First-principles data

Crystal; Symmetry; Case; Method; Remark; Result
an extra Al atom in amorphous Ta2O5; -; charge +3, mean over cells; HSE06 on r2SCAN geometries; "not checked against measurements; a learned potential made the glass"; barrier to migrate 10 Å from its lowest site 2.47 eV
a-InZnO (In:Zn = 5:1); -; O atom (bonded to 3 In and 1 Zn at 2.03 to 2.39 Å), defect-free, quenched sample 4; HSE06 on r2SCAN geometries; "such values missed their lab check; a learned potential made the glass"; quadrupole coupling C_Q of ¹⁷O 4.71 MHz
wurtzite ZnO; P63mc; S on O's site next to a vacancy of O, charge 0, Cs symmetry, atom: the defect's S, with 4 Zn as neighbours; r2SCAN; -; "on-site force constant (stiffest axis, with all other atoms held) 13.0 eV/Å²; on-site force constant (middle axis, with all other atoms held) 12.6 eV/Å²; on-site force constant (softest axis, with all other atoms held) 12.3 eV/Å²"
amorphous Na2Si2O5; -; one triplet O2 molecule, at one cell's bottleneck, centred 0.59 Å from the nearest atom of the undisturbed glass, closest contact O to O 2.21 Å; r2SCAN on r2SCAN+rVV10 geometries; "not checked against measurements; a learned potential made the glass; bonds of the glass change; the search can miss sites where the gas takes an electron or reacts; a lower path may be missing"; "barrier to permeation (highest point of the easiest path through the glass, relative to the free gas) 1.52 eV; barrier to diffusion (highest point of the easiest path through the glass, relative to the lowest site) 1.29 eV"
iridium (Ir); No. 225; cleavage along a (111) plane doped with Ti at Ir sites, 3.91 Ti per nm² or 1 per 4 primitive cells of the plane, neutral cell, cut between atomic planes 2.22 Å apart; r2SCAN+rVV10 on r2SCAN geometries; not checked against measurements; relaxed work of separation (both faces together) 6.13 J/m²
3C-SiC; F-43m; Al on Si's site next to Al on Si's site, in its lowest form at each charge; r2SCAN; not checked against measurements; "lowest principal value of the elastic dipole (positive if it expands the crystal) (charge -1, Fermi level at the valence band top) 3.9 eV; middle principal value of the elastic dipole (positive if it expands the crystal) (charge -1, Fermi level at the valence band top) 13.3 eV; highest principal value of the elastic dipole (positive if it expands the crystal) (charge -1, Fermi level at the valence band top) 13.7 eV"
[WO2F2(OH)2]3− in water; -; octahedral, doublet; ωB97M-V/SMD//B3LYP-D4 with 12 explicit outer waters; -; total intrinsic atomic orbital charge on the outer waters -0.87 e
Pd at an Ti site in a-Ti35Al15N50; -; mean over sites; PBEsol on r2SCAN geometries; "not checked against measurements; a learned potential made the glass"; substitution energy (against bulk Pd and bulk Ti) 3.10 eV
PtSi(011) slab with one H atom substituted at the Pt site 4.0 Å below its Si-terminated surface; -; axes b < a < c, H sits at the side of the vacancy, whose formation is included; BEEF-vdW on rescaled rev-vdW-DF2 geometries; the same calculation in rev-vdW-DF2 missed its lab check on pure metals; substitution energy (H taken from gaseous ½ H2, Pt returned to solid Pt) 2.35 eV
fluorine-terminated silicon (110) with one Si-F bond per top-layer atom; -; etch step (*Si)(*SiF)2SiF + Cl(g) → (*Si)(*SiF)SiClF + *SiF• (Cl• breaking the Si-Si chain bond), 1.25 nm² cell; r2SCAN+rVV10; its k-points omit Γ, so the gap may be too wide; "highest occupied level of the slab (before the step, relative to vacuum) -7.01 eV; lowest unoccupied level of the slab (before the step, relative to vacuum) -5.02 eV"
heavily carbon-doped BP (F-43m, 2.7×10²¹ dopant atoms/cm³ on 6.25% of the phosphorus sites); -; periodic array of neutral dopants, at the undoped r2SCAN lattice, no spin-orbit coupling; LAK on r2SCAN geometries; not checked against measurements; "Fermi level below the valence band edge (undoped host with as many holes in rigid bands) 0.556 eV; density of states at the Fermi level (undoped host with as many holes in rigid bands) 7.8e+21 per eV per cm³"
gas-phase ion-pair formation e⁻ + Hf(NMe2)3(O2CH) → Hf(NMe2)3⁺ + O2CH⁻ + e⁻; -; -; PBE0-D3(BJ)//ωB97X-D3(BJ); not checked against measurements; thermochemical threshold energy at 0 K 7.59 eV